DFT results

Crystal  Symmetry  Case  Theory  Remark  Result  experiment
gallium aluminum antimonide GaAlSb2  #122  aluminum-site titanium, 1 in 10  PET-OMat-S (machine-learned potential)  -  ΔE_sub 0.97 eV  -
SrMgLaIn intermetallic  #99  (110) face, 13.9 Å film  r²SCAN+SOC  doubtful: it includes the strain energy of another functional's geometry  surface energy γ 0.66 J/m2  -
TaCsSBr4  #5  (100) face, 16.9 Å film  SCAN+rVV10  -  electron affinity 4.56 eV  -
BaIrPdIn2 intermetallic  #129  (100) face, 4.7 Å film  vdW-DF2  doubtful: it includes the strain energy of another functional's geometry  surface energy γ 0.50 J/m2  -
ZrSiP2  #6  -  HSE06  -  formation energy -0.87 eV atom⁻¹  -
niobium telluride Nb5Te4  #87  niobium-site lanthanum (12-fold site), 1 in 15  rev-vdW-DF2  -  electronic density of states near the Fermi level (within about 0.4 eV) 0.686 states/eV per atom  -
La6CN2O3  #12  oxygen-site fluorine (site 1 of 2), 11.1% F  r2SCAN  -  electronic density of states near the Fermi level (within about 0.4 eV) 0.268 states/eV per atom  -
Mg2RuIn intermetallic  #194  (0001) face, 16.7 Å film  HSE06  -  electron work function 3.27 eV  -
Ga2Te5  I4/m  (101) surface, 10.3 Å film  HSE06  -  electron affinity 4.08 eV  -
Al2BAs3  #44  (010) face, 17.1 Å film  WC  -  electron affinity 4.12 eV  -
BiSeI  #62  (010) face, 4.2 Å film  r2SCAN  -  ionization potential 6.34 eV  BiSeI (Pnma): ionisation energy 6.3 eV (approximate; BiOI contamination observed on sample surface)
BaAg2Zn2 intermetallic  #139  -  r2SCAN  -  cell volume per atom 23.1 Å³/atom  -
Hf2ZrCo3  P4/mmm  (110) surface, 8.8 Å film  PBEsol  doubtful  largest local magnetic moment (spin contribution) 0.295 Bohr magnetons  -
MgTiFe4 intermetallic  #216  neutral iron vacancy, 24-atom cell, from the pure elements  r2SCAN  doubtful  formation enthalpy 1.77 eV  -
zirconium sulfide Zr2S3  #12  neutral zirconium vacancy (site 3 of 3), 30-atom cell  HSE12  -  electronic density of states near the Fermi level (within about 0.4 eV) 0.254 states/eV per atom  -
magnesium titanium nitride MgTi5N6  #12  (010) face, 13.4 Å film  HSE12s  doubtful: it includes the strain energy of another functional's geometry  surface energy γ 3.45 J/m2  -